HSE12s predicts that Co2AlSi [#123] has a magnetic moment of 0.44 μB/atom.

HSE06 predicts that CoPtH6 [#148] has a magnetic moment of 0.12 μB/atom.

r2SCAN gives MnPd2PtO6 [Cmmm] (+1.5% biaxial strain in the (001) plane, other dimensions held) a magnetic moment of 0.46 μB/atom.

PBEsol gives ScPtCoIn [#216] a magnetic moment of 0.26 μB/atom.

optB88-vdW gives Tl2MnCl5Br [#107] a magnetic moment of 0.33 μB/atom.

r2SCAN gives TiTe3 [#123] a magnetic moment of 0.49 μB/atom.

HSE06 gives Gd3ScN [#221] a magnetic moment of 4.87 μB/atom.

Experiment gives SrRuO3 (orthorhombic perovskite, Pnma) a saturation moment per atom of 0.28 μB. r2SCAN predicts that cubic SrRuO3 [Pm-3m] has a magnetic moment of 0.41 μB/atom.

MS1 predicts that VF3 [#221] has a magnetic moment of 0.50 μB/atom.

LDA predicts that Ni2AlSi [#225] (on the lattice of Ru2AlSi) has a magnetic moment of 0.00 μB/atom.

r2SCAN predicts that LaMnGa [P4/nmm] (remark: not the ground state) has a magnetic moment of 1.18 μB/atom.

MGGAC gives Co3Si [#221] (+1.5% biaxial strain in the (111) plane, other dimensions held) a magnetic moment of 0.97 μB/atom.